Within LDA, the (11-20) surface plane of Zn<sub>6</sub>RhY<sub>2</sub> [P-3m1] (t<sub>film</sub> = 8.4 Å) (remark: doubtful: it includes the strain energy of another functional's geometry) is found to have a surface energy γ of 1.80 J m-2.

Within r²SCAN+D3(BJ), a neutral S-site vacancy (next to 2 Hf and 1 V) in VHfS<sub>2</sub>Se<sub>2</sub> [Cm] (pure-element reservoirs, 36-atom supercell) is found to have a formation energy E<sub>f</sub> of 2.15 eV.

Substitutional Ti on the Mo site (14-fold site) in Al<sub>3</sub>Mo<sub>5</sub> [C2/c] (1 of 20 replaced) was studied in GGA-PBEsol, where its cell parameter a equals 11.04 Å, its b-axis length equals 9.875 Å, its cell length c equals 4.939 Å, its average distance from the dopant site to its 14 nearest neighbors equals 2.828 Å and its lattice volume change on a per-atom basis equals 0.060 %.

Within r²SCAN, the (100) surface plane of MoTi<sub>4</sub>Zr<sub>2</sub>N<sub>7</sub> [C2/m] (t<sub>film</sub> = 9.6 Å) is found to have an average DOS within approximately ±0.2 eV of the Fermi level of 0.474 states/eV per atom.

Within r²SCAN, substitutional Ti on the vanadium site in CoV<sub>3</sub>Ta<sub>2</sub> [R-3m] (1 of 12 replaced) is found to have a substitution energy E<sub>sub</sub> of 0.21 eV.

Within r²SCAN, a (100) slab of CoZr<sub>2</sub>Sc (thickness: approx. 9 Å, indexing: ordered cell, substitution: Ir for outermost Co) is found to have a magnetic moment of 0.00 μB per atom.

Zr<sub>5</sub>C<sub>4</sub> [R-3m] was studied in PET-OMAD-S (machine-learned potential), where its volume per atom equals 14.2 Å^3/atom.

A neutral N-site vacancy (site 3 of 3) in AlIn<sub>3</sub>N<sub>3</sub>As [P3m1] (32-atom simulation cell) was studied in GGA-PBEsol, where its average DOS within approximately ±0.4 eV of the Fermi level equals 0.132 states/eV per atom.

Within BLYP, TiAuZn2 [Fm-3m] is found to have an average DOS within approximately ±0.4 eV of the Fermi level of 0.805 states/eV per atom.

The (010) surface plane of BiCaO<sub>3</sub> [P2<sub>1</sub>/c] (t<sub>film</sub> = 12.0 Å) was studied in TM, where its ionization potential (IP) equals 5.38 eV.

Substitutional Zn on the Pd site in PdRh<sub>4</sub>La<sub>6</sub> [I-42m] (1 of 4 replaced) was studied in PET-OMat-S (machine-learned potential), where its substitution energy E<sub>sub</sub> equals 1.00 eV.

Within vdW-DF, substitutional Sn on the Al site (next to 10 Al and 3 Co) in Al<sub>5</sub>Co<sub>2</sub> [P6<sub>3</sub>/mmc] (1 of 20 replaced) (remark: doubtful: it includes the strain energy of another functional's geometry) is found to have a substitution energy E<sub>sub</sub> of 1.65 eV.